| Crystal | Case | Method | Remark | Calculated band gap (counting any defect levels) [eV] |
|---|---|---|---|---|
| layered hexagonal AlN alloyed with In (16.7% of the cation sublattice), flat layers imposed | on a wurtzite-phase (0001) template at +2% epitaxial strain, single quasirandom Al40In8N48 supercell | r²SCAN+rVV10 | the same calculation in HSE06 missed its lab check | 2.82 |